We ran SevenNet-0 (machine-learned potential) on a neutral Ba vacancy in Ba2YNbO6 (Fm-3m) (30-atom cell, from the pure elements) and found that its formation energy is 8.02 eV.
When a 2D sheet of Sn3GeSe8 (P2/m) (number of layers: 2) is calculated with r2SCAN+D3(BJ), the cleavage energy is 0.31 J m⁻².
We ran PBE on a P-for-As substitution (P_{As}) in chalcopyrite zinc germanium diarsenide (I-42d) (1 out of 16) and found that its cell length a is 5.743 Å, its lattice parameter c is 11.30 Å, its average distance from the impurity site to the 4 nearest atoms is 2.398 Å and its ΔV_atom/V_atom is -0.940 %.
When B2AsN (P-4m2) is calculated with PBEsol, the Debye temperature from elastic constants is 929.4 K.
We ran PW91 on Zn3SO2 (Cmc21) and found that its calculated smallest direct gap is 1.234 eV.
We ran HSE06 on a neutral Mo vacancy (next to 3 Se and 3 Te) in Mo2Se3Te (P3m1) (24-atom cell) (remark: doubtful) and found that its total spin moment per cell is 0.000 Bohr magnetons.
When MoN2 (P63/mmc) is calculated with PBEsol, the cell length a is 2.892 Å and the lattice parameter c is 7.712 Å.
When PdSeS (Pca21) is calculated with PET-MAD-S 1.6 (machine-learned potential) (remark: doubtful: it relaxed to a cell whose proportions differ from the given one's by over 8%), the V/N is 21.6 Å^3/atom.